HfAg5 (space group C2/m, no. 12) / r2SCAN / Hf 5d PDOS per atom integrated over occupied states 3.1 / DOS-weighted average of E − EF over occupied Hf 5d states -2.44 eV / Ag 4d PDOS per atom integrated over occupied states 9.8 / DOS-weighted average of E − EF over occupied Ag 4d states -5.07 eV
Sr2Ca2Ag15 (space group R-3m, no. 166) / r2SCAN / real dielectric function ε1(633 nm) -13 / absorptive part ε2 of the complex permittivity for 633 nm light 6.4